DFT results

Calculations on a 2D slab of carbon (bilayer, parallel stacking, C above a hollow site) with HSE06 (remark: doubtful) yield an E_vac − EF of 4.3 eV.